DFT results

At the PET-OMat-S (machine-learned potential) level, trigonal Na1 Rh1 Se2 in P-3m1, trigonal shows a Hill shear modulus of 28.85 GPa, a VRH-averaged elastic modulus E of 73.80 GPa, an elastic tensor component C11 of 115.9 GPa, an elastic tensor component C12 of 34.31 GPa, an elastic tensor component C13 of 34.89 GPa and an elastic tensor component C33 of 72.65 GPa.
According to optB88-vdW, Li6TePo2 in Immm has a Hill shear modulus of 17.58 GPa, a VRH-averaged elastic modulus E of 42.58 GPa, a frequency of the highest optical mode at Γ in the computed cell of 350.2 cm⁻¹, a νH of 0.211, a polycrystalline P-wave velocity of 3.302 km/s and a polycrystalline shear wave velocity of 1.998 km/s.
At the PET-OMAD-S (machine-learned potential) level, orthorhombic Hf1 O8 Ti1 Zr2 in Cmmm, orthorhombic shows a Hill shear modulus of 73.66 GPa, a VRH-averaged elastic modulus E of 197.8 GPa, a νH of 0.342, a polycrystalline P-wave velocity of 7.048 km/s, a polycrystalline shear wave velocity of 3.451 km/s and a Debye temperature from elastic constants of 503.9 K.
At the SevenNet-0 (machine-learned potential) level, rhombohedral Hg1 Li4 N2 in R-3m, rhombohedral shows a Hill shear modulus of 36.16 GPa, a VRH-averaged elastic modulus E of 91.81 GPa, an elastic tensor component C11 of 105.5 GPa, an elastic tensor component C12 of 38.88 GPa, an elastic tensor component C13 of 31.27 GPa and an elastic tensor component C33 of 202.6 GPa.
At the PET-MAD-S 1.6 (machine-learned potential) level, tetragonal Mo3 Ta1 Ti2 in P4/mmm, tetragonal shows a Hill shear modulus of 37.27 GPa, a VRH-averaged elastic modulus E of 103.9 GPa, an elastic tensor component C11 of 232.3 GPa, an elastic tensor component C12 of 130.4 GPa, an elastic tensor component C13 of 131.6 GPa and an elastic tensor component C33 of 222.3 GPa.
At the rVV10 level, ScBrI2 in Cm shows a Hill shear modulus of 3.81 GPa, a VRH-averaged elastic modulus E of 10.20 GPa and a νH of 0.337.
At the PET-MAD-S 1.6 (machine-learned potential) level, trigonal C4 Hf2 Sn1 Ti1 in P3m1, trigonal shows a Hill shear modulus of 52.02 GPa, a VRH-averaged elastic modulus E of 139.0 GPa, an elastic tensor component C11 of 239.2 GPa, an elastic tensor component C12 of 128.8 GPa, an elastic tensor component C13 of 112.9 GPa and an elastic tensor component C33 of 143.2 GPa.
At the PET-MAD-S 1.6+D3(BJ) (machine-learned potential) level, trigonal Br6 Hf1 Ru1 in P-31m, trigonal shows a Hill shear modulus of 10.27 GPa, a VRH-averaged elastic modulus E of 25.12 GPa, an elastic tensor component C11 of 23.93 GPa, an elastic tensor component C12 of 5.25 GPa, an elastic tensor component C13 of 5.74 GPa and an elastic tensor component C33 of 68.85 GPa.
At the PET-OMAD-S (machine-learned potential) level, trigonal Mg2 N2 Zr1 in P-3m1, trigonal shows a Hill shear modulus of 40.91 GPa, a VRH-averaged elastic modulus E of 108.4 GPa, an elastic tensor component C11 of 269.4 GPa, an elastic tensor component C12 of 59.42 GPa, an elastic tensor component C13 of 32.48 GPa and an elastic tensor component C33 of 170.2 GPa.
At the DFT-HSE06 level, cubic Fe1 Ru3 Sc4 in Im-3m, cubic (remark: doubtful) shows a Hill shear modulus of 8.80 GPa, a VRH-averaged elastic modulus E of 25.85 GPa, a frequency of the highest optical mode at Γ in the computed cell of 305.9 cm⁻¹, a formation energy referenced to the Pm-3m phases of ScFe and ScRu of -45.52 meV/atom, a νH of 0.470 and a polycrystalline P-wave velocity of 4.800 km/s.
According to SevenNet-l3i5 (machine-learned potential), rhombohedral Ge1 Mg2 Se6 Sn1 in R3, rhombohedral has a Hill shear modulus of 14.62 GPa, a VRH-averaged elastic modulus E of 40.19 GPa, an elastic tensor component C11 of 83.53 GPa, an elastic tensor component C12 of 50.09 GPa, an elastic tensor component C13 of 35.94 GPa and an elastic tensor component C33 of 72.41 GPa.
According to PET-MAD-S 1.6 (machine-learned potential), monoclinic Ca2 Ge3 In4 Si1 in Cm, monoclinic has a Hill shear modulus of 28.77 GPa, a VRH-averaged elastic modulus E of 72.37 GPa, a frequency of the highest optical mode at Γ in the computed cell of 283.4 cm⁻¹, a formation energy referenced to the P-3m1 phases of CaIn2Ge2 and CaIn2Si2 of -1.054 meV/atom, a νH of 0.258 and a polycrystalline P-wave velocity of 4.118 km/s.
According to SevenNet-l3i5 (machine-learned potential), tetragonal Lu2 O5 Sr3 Te1 in P4/mmm, tetragonal has a Hill shear modulus of 31.55 GPa, a VRH-averaged elastic modulus E of 83.48 GPa, an elastic tensor component C11 of 147.3 GPa, an elastic tensor component C12 of 95.25 GPa, an elastic tensor component C13 of 42.87 GPa and an elastic tensor component C33 of 93.88 GPa.
According to vdW-DF, cubic Hg1 Rb2 Se1 in Fm-3m, cubic has a Hill shear modulus of 8.80 GPa, a VRH-averaged elastic modulus E of 23.14 GPa, an elastic tensor component C11 of 30.32 GPa, an elastic tensor component C12 of 16.15 GPa and an elastic tensor component C44 of 10.17 GPa.
At the vdW-DF2 level, cubic Al1 O6 Pb2 Ta1 in Fm-3m, cubic shows a Hill shear modulus of 81.23 GPa, a VRH-averaged elastic modulus E of 208.4 GPa, an elastic tensor component C11 of 232.5 GPa, an elastic tensor component C12 of 123.8 GPa, an elastic tensor component C44 of 106.3 GPa and a frequency of the highest optical mode at Γ in the computed cell of 761.5 cm⁻¹.
According to DFT-PBEsol, VInPF6 in P3 has a Hill shear modulus of 3.12 GPa, a VRH-averaged elastic modulus E of 7.82 GPa, an elastic tensor component C11 of 28.51 GPa, an elastic tensor component C12 of 8.31 GPa, an elastic tensor component C13 of 1.19 GPa and an elastic tensor component C33 of 1.67 GPa.